Simulation summary

LDA run on Ti₂MnSe₆ (C2/m), vanadium replacing Ti, 1 out of 6 (remark: doubtful: it includes the strain energy of another functional's geometry) finished: substitution energy = 1.43 eV
r2SCAN run on Zr₃AlC₂ MAX phase, Ta replacing Zr (TaZr) (3-fold site), 1 out of 24 finished: substitution energy = 0.18 eV
r2SCAN+rVV10 run on MgSnSb2 (I-42d), Ca substituting for Mg, 1 in 10 (remark: doubtful: it includes the strain energy of another functional's geometry) finished: substitution energy = -0.41 eV
SevenNet-0 (machine-learned potential) run on ScHfZr₆ (Amm2), Ti replacing Hf (TiHf), 1 out of 4 finished: substitution energy = 0.16 eV
r2SCAN+rVV10 run on B2 NiMn (Pm-3m), Ta substituting for Ni, 1 in 16 (remark: doubtful: it includes the strain energy of another functional's geometry) finished: substitution energy = 1.11 eV
r2SCAN run on Y₅Pt₂Ag (Fmmm), Al replacing Pt (AlPt), 1 out of 8 finished: substitution energy = 2.31 eV
HSE06 run on ordered Sn₀.₃Ge₀.₁Si₀.₆ (Cm), Ga replacing Sn (GaSn) (site 1 of 3), 1 out of 9 (remark: doubtful: it includes the strain energy of another functional's geometry) finished: substitution energy = 0.12 eV
AM05 run on MgZn3S2Se2 (P3m1), Al substituting for Zn (site 4 of 6), 1 in 18 (remark: doubtful: it includes the strain energy of another functional's geometry) finished: substitution energy = 0.89 eV
PBEsol run on CrPt₂Al₄ (C2/m), Ge replacing Al (GeAl) (11-fold site), 1 out of 24 finished: substitution energy = 1.06 eV
r2SCAN+SOC run on Ti5Ge2Si (Fmmm), As substituting for Si, 1 in 4 (remark: doubtful: it includes the strain energy of another functional's geometry) finished: substitution energy = -0.90 eV
WC run on TaVAl6 (P4/mmm), Zr substituting for Ta, 1 in 4 (remark: doubtful: it includes the strain energy of another functional's geometry) finished: substitution energy = -0.54 eV
HSE06 run on Ti₂NbMo₃ (C2), Cr replacing Mo (CrMo) (next to 6 Mo, 4 Nb and 4 Ti), 1 out of 12 finished: substitution energy = 1.52 eV
mBEEF run on Zr₂WGe₂ (P4/mbm), Hf replacing Zr (HfZr), 1 out of 12 (remark: doubtful: it includes the strain energy of another functional's geometry) finished: substitution energy = 0.23 eV
HSE06 run on V₄C₂Si (Cmcm), Sb replacing Si (Sb_Si), 1 out of 6 (remark: doubtful: it includes the strain energy of another functional's geometry) finished: substitution energy = 2.36 eV
PBEsol run on MnPd₃Al₄ (P4/mmm), Fe replacing Mn (FeMn), 1 out of 4 finished: substitution energy = -0.38 eV
HSE06+D3(BJ) run on Sc2Se3 (R-3m), Br substituting for Se (6-fold site), 1 in 21 (remark: doubtful: it includes the strain energy of another functional's geometry) finished: substitution energy = 1.35 eV